| Crystal | Space group | Theory | Energy of mixing from Ga3AlN4 and In3AlN4 in the Pmc21 structure [meV/atom] |
|---|---|---|---|
| monoclinic In5GaAl2N8 | Pm, #6 | DFT-PBE | 11.29 |